[RPA+rSE@PBEsol//r2SCAN+rVV10] HF adsorbed on bare α-quartz SiO2(0001) with siloxane-bridge termination, intact molecule, surface coverage 0.70 nm^-2 (remark: not checked against measurements): adsorption energy (negative if bound) = -0.22 eV